## InGaZnO<sub>4</sub> with an amorphous structure, Ga atom (bonded to 4 O; 3.24 Å from the defect) at an O vacancy holding one H (charge -1; as H on metal; the missing O was bonded to 2 Ga and 1 Zn; nearest metals Zn at 1.6 Å, Ga at 1.8 Å, Ga at 1.9 Å, Zn at 3.2 Å and In at 3.3 Å)
LAK on r²SCAN geometries results
remark: such values missed their lab check; a learned potential made the glass; it may ionize in a larger cell; metals trap two of the electrons, and in HSE06 such forms are almost never as stable as charge +1
quadrupole coupling C_Q of ⁷¹Ga: 20.0 MHz